vdW-DF3-opt1 predicts that a Mg4Zr5(100) slab (space group I4/mmm, No. 139) (film thickness 18.8 Å) has a calculated energy band gap of 0.00 eV.
HSE predicts that AgGe2Hf (space group P4/nmm, No. 129) has a calculated energy band gap of 0.00 eV.
DFT-LDA predicts that K2PdS2 (space group Immm) has a calculated energy band gap of 0.92 eV.
AM05 predicts that F6Tl2Zr (space group P-3m1, No. 164) has a calculated energy band gap of 5.07 eV.
PBEsol+DMFT gives AlAuTi (space group P-6m2, No. 187) a calculated energy band gap of 0.00 eV.
HSE gives Co3CuNb2 (space group Ama2, No. 40) a calculated energy band gap of 0.00 eV.
HSE gives LaSc5Rh4 (space group P4/mmm) a calculated energy band gap of 0.00 eV.
HSEsol gives MgCd2Cl6 (space group C2/m) a calculated energy band gap of 5.06 eV.
v2-sregTM gives the (11-20) surface of Sc2TeSe (space group P-6m2) (5.8 Å film) a calculated energy band gap of 0.00 eV.
SG4 predicts that a CdHg2S2Se(010) slab (space group Cmc21, No. 36) (film thickness 7.3 Å) has a calculated energy band gap of 1.02 eV.
vdW-DF3-opt1 gives Y5Zn (space group P4/mmm, No. 123) a calculated energy band gap of 0.00 eV.
HSE gives the (10-11) surface of MgMn2F6 (space group R-3) (9.2 Å film) a calculated energy band gap of 5.01 eV.
DD-RSH-CAM predicts that H8Se3Sr8Te (space group C2/m, No. 12) has a calculated energy band gap of 3.27 eV.
HSE predicts that B6MoZr2 (space group P6/mmm, No. 191) has a calculated energy band gap of 0.00 eV.
GGA-PBEsol predicts that a FeIrPt6(100) slab (space group I4/mmm, No. 139) (film thickness 9.6 Å) has a calculated energy band gap of 0.00 eV.
HSE12 gives a Hf2NNiZn(100) slab (space group P4/nmm, No. 129) (film thickness 6.8 Å) a calculated energy band gap of 0.00 eV.
DFT-LDA gives the (11-20) surface of LaCu2P2 (space group P-3m1) (7.9 Å film) a calculated energy band gap of 0.00 eV.
HSE gives a La2RuSi(11-20) slab (space group R3m, No. 160) (film thickness 8.4 Å) a calculated energy band gap of 0.00 eV.
HISS gives a Ba2InMg6(100) slab (space group C2/m, No. 12) (film thickness 15.9 Å) a calculated energy band gap of 0.00 eV.
HSE gives AsTeY2 (space group C2/m, No. 12) a calculated energy band gap of 0.00 eV.
MS-B86bl predicts that L12-ordered AgCu3 has a calculated energy band gap of 0.00 eV.
HSE gives Bi4Ir4STe3 (space group R3, No. 146) a calculated energy band gap of 0.62 eV.
HISS predicts that a CoFeNi(001) slab (space group Pnma, No. 62) (film thickness 14.9 Å) has a calculated energy band gap of 0.00 eV.
GGA-PBEsol gives ScSnZn (space group Pnma, No. 62) a calculated energy band gap of 0.00 eV.